rhombohedral GaAlO$_3$ in R$\bar{3}$, no. 148, -1.6% (0001) biaxial strain / PET-MAD-S 1.6+D3(BJ) (machine-learned potential) / frequency of the lowest Γ-point optical mode (negative values denote imaginary frequencies): 191.3 cm-1
alpha-Ti / DFT-PBEsol / frequency of the lowest Γ-point optical mode (negative values denote imaginary frequencies): 126.7 cm-1
monoclinic WCr$_3$O$_8$ in Pm, no. 6 / MACE-MPA-0 (machine-learned potential) / frequency of the lowest Γ-point optical mode (negative values denote imaginary frequencies): 54.56 cm-1
W2MoO9 in Cmmm / PET-OMat-S (machine-learned potential) / frequency of the lowest Γ-point optical mode (negative values denote imaginary frequencies): -326.0 cm-1
monoclinic Sc$_5$YN$_6$ in C2/m, no. 12 / DFT-PBEsol / frequency of the lowest Γ-point optical mode (negative values denote imaginary frequencies): 163.8 cm-1
Mg2OsH6 in Fm-3m, +2% biaxial strain in the (111) plane, other dimensions held / DFT-PBEsol / frequency of the lowest Γ-point optical mode (negative values denote imaginary frequencies): 155.5 cm-1
orthorhombic HfTiGe$_2$ in Cmmm, no. 65 / PET-MAD-S 1.6 (machine-learned potential) / frequency of the lowest Γ-point optical mode (negative values denote imaginary frequencies): -47.02 cm-1
beta-Zr$_2$N$_2$S / DFT-PBEsol / frequency of the lowest Γ-point optical mode (negative values denote imaginary frequencies): 73.59 cm-1 / ⟨ε$_∞$⟩: 9.750 / long-wavelength refractive index n$_∞$ averaged over polarisation directions: 3.123
sphalerite ZnTe, +1.6% (001) biaxial strain / bond-order (force field) / frequency of the lowest Γ-point optical mode (negative values denote imaginary frequencies): 235.7 cm-1
Bi2TiMoO8 in C2 / PET-MAD-S 1.6 (machine-learned potential) / frequency of the lowest Γ-point optical mode (negative values denote imaginary frequencies): 25.65 cm-1
cubic Cd$_2$SrIrO$_6$ in Fm$\bar{3}$m, no. 225 / MACE-MPA-0 (machine-learned potential) / frequency of the lowest Γ-point optical mode (negative values denote imaginary frequencies): -236.5 cm-1
hexagonal Cd$_2$InGaO$_5$ in P6$_3$/mmc, no. 194 / SevenNet-l3i5 (machine-learned potential) / frequency of the lowest Γ-point optical mode (negative values denote imaginary frequencies): 20.54 cm-1